Simulation summary

Crystal, Space group, Method, Remark, Result
B1 In2 N5 Y2, R-3m, HISS, -, computed energy gap 2.53 eV
A15 Mo3Al, Pm-3n, HSE06, doubtful: it includes the strain energy of another functional's geometry, formation enthalpy -0.24 eV per atom
Cd1 In2 O6 Si1, R-3, PBEsol, -, volume 11.4 Å³/atom
Cu2 Ga1 Mg1, P4/mmm, SevenNet-l3i5 (machine-learned potential), doubtful: it relaxed to a cell whose proportions differ from the given one's by over 8%; without LO-TO splitting, ω_max(Γ) 293 cm-1